When an O atom (of a hydroxyl; neighbours Zn at 2.01 Å (which has 4 O), Zn at 2.10 Å (4 O), In at 2.15 Å (5 O); H at 0.997 Å; 1.0 Å from the defect) at interstitial H (charge +1; as a hydroxyl; nearest metals Zn at 2.4 Å, Zn at 2.4 Å, Zn at 2.5 Å, Zn at 2.6 Å and Zn at 2.7 Å) in non-crystalline In-Zn oxide of metal composition In:Zn = 1:5 is calculated with r²SCAN (remark: not checked against measurements; a learned potential made the glass; includes a lasting rearrangement of the glass; without the cell's charged background, about 0.2 eV higher per unit of positive charge; with the core hole its sign may differ), the initial-state O 1s core-level binding energy shift relative to the O average in the defect-free film is 0.99 eV and the O 1s binding energy shift without final-state effects, relative to the same atom in the absence of the defect is 0.97 eV.
We ran r2SCAN + one-dimensional multiphonon theory with HSE06 coupling on the In(Si)-O(i) associate in diamond cubic silicon (total magnetization (μB): 1 for q = 0, 0 for q = -1) (remark: the pair isn't bound at some charges; one vibration describes it poorly; from an extrapolated curve; near or past the s-wave limit, so it only shows fast capture; such values missed their lab check badly, and real capture can be far faster) and found that its direct nonradiative multiphonon hole capture cross section at room temperature, initial charge state -1 is 6e-13 cm².